DFT results

Within rev-vdW-DF2, EtCpH adsorbed on Ni-terminated δ-Ni2Si(100) (axes b < a < c) (EtCpH: 1-ethylcyclopentadiene) is found to have a ΔZPE of adsorption of 0.02 eV, a Bader charge on the adsorbate (net) of -0.19 e, an adsorption-induced work function change at a coverage of one adsorbate per 1.05 nm² of -0.75 eV and a largest harmonic frequency of the adsorbed species of 3091 cm⁻¹.
the exchange reaction HF + [TeO(OH)5]⁻ ⇌ H2O + [TeOF(OH)4]⁻ in aq. solution was studied in LC-ωPBE-D3(BJ)/SMD//B3LYP-D4 with no outer waters (remark: not checked against measurements, and ωB97M-V/SMD's mean absolute error on binding constants is 8.1 log units), where its decimal logarithm of the equilibrium constant K at 25 °C equals 7.5.
Within DFT (r2SCAN), Au-site Mo at the (111) ISF in gold [Fm-3m] is found to have a μ(Mo) at the nearest site to the fault plane of 2.53 Bohr magnetons and a magnetic moment of Mo far from the fault of 2.42 Bohr magnetons.
V_O near the a-HfO2/a-SiO2 interface (0.3 Å into the amorphous HfO2 from interface 1, total charge 0, reaction: the O vacancy + H2 → 2 H on its cations) was studied in HSE06 + transition-state theory with a kT/h prefactor (remark: one path at one site in one model; the H2 is bound to the site; the reactants have a lower arrangement; not checked against measurements), where its log10(k_forward [s⁻¹]), ZPE included, at 125 °C equals 11.0 and its log10(k_forward [s⁻¹]), ZPE included, at 400 °C equals 12.0.
Within B2GP-PLYP-D3(BJ)//ωB97X-D3(BJ), the gas-phase dissociative electron attachment e⁻ + CF3COOH → CF3CO⁻ + OH (parent molecule: trifluoroacetic acid) (remark: not checked against measurements) is found to have a thermodynamic threshold (T = 0 K) of 3.12 eV.
Within r2SCAN+rVV10, α-quartz SiO2(0001) with 9.7 geminal silanols per nm², after replacing 9.7 OH per nm² by F (1.44 nm² cell) is found to have an avg. Bader partial charge, added F on 1 Si of -0.86 e and a mean F-Si bond distance for added F coordinated to 1 Si of 1.567 angstrom.
Within DFT (r2SCAN), an excess oxygen atom in a-W2N (mean over cells, most stable site half filled in equilibrium with ideal triplet O2 gas) (remark: not checked against measurements; a cell of the glass isn't fully settled; a learned potential made the glass) is found to have a gas pressure at 25 °C as log₁₀(p/bar) of -92.5, a gas pressure at 100 °C as log₁₀(p/bar) of -72.0 and a gas pressure at 400 °C as log₁₀(p/bar) of -35.6.
the OH⁻-induced splitting of the Si–N bond of the water-solvated silicon nitride cluster Si(NH2)2(OH)-NHSiH3 (no further explicit waters, etchant at 1 mol/L, associative path) was studied in r2SCAN-D4/SMD//B3LYP-D4 (remark: this method missed its lab check; the change with temperature is unreliable; with so few waters the separated reactants lie too high, so the etchant seems too reactive; ωB97M-V's Si-N barriers are far below those from measured etch rates), where its log10 of the pseudo-first-order Eyring rate constant per bond in s⁻¹ at 80 °C and 1 mol/L etchant equals 2.3.